HSE06 predicts that tetragonal CuVSe₂ (I4̄2d, tetragonal) has a HSE06 band gap of 1.12 eV.
r²SCAN gives monoclinic K₂BiGaF₆ (P2/m, monoclinic) an E_form of -2.67 eV atom⁻¹.